First-principles data

H-saturated Si(111) (one H bonded to each top Si atom) after 10.4 H per nm² has been adsorbed, cell area 1.15 nm²
functional: r2SCAN+rVV10
remark: a rebuilt layer, which a real surface needn't reach; from a provisional projection
average H–Si ICOHP of added H bonded to 1 Si: -6.03 eV
mean ICOBI per H–Si bond, added H with 1 Si neighbours: 0.94